Calculated properties

Compound & Case & Method & Remark & Result \\
\hline
bare TiN(100) & Hf atom (bonded to 4 O, and to N of the surface) of intact adsorbed Hf(OMe)4, coverage 0.86 per nm² & r2SCAN+rVV10 & - & hafnium–oxygen bond length 2.06 Å; length of the Hf-N bond to the substrate 1.98 Å; height h above the top non-H atom of the adsorbate-free slab 2.0 Å \\
HfO2(-111) (monoclinic, hydroxylated, 2.3 terminal OH nm⁻² + 2.3 bridging OH nm⁻²) & Hf atom (in C7H12HfNO; bonded to O, N and 5 C, and to 2 O of the surface) of the adsorbed product of the step O-Hf(C5H5)(NMe2)2* + H2O → O-Hf(C5H5)(NMe2)(OH)* + HNMe2 (earlier: HfCp(NMe2)3 binds at O-H and loses NMe2 as HNMe2), coverage 0.76 per nm² & r2SCAN+rVV10 & the product may have lower forms & hafnium–oxygen bond length 2.10 Å; hafnium–nitrogen bond length 2.19 Å; smallest bonded Hf–C distance 2.54 Å; length of the longest hafnium–carbon bond 2.56 Å; shortest Hf–O_surf bond distance 1.93 Å; d_max(Hf–O_surf) 2.17 Å \\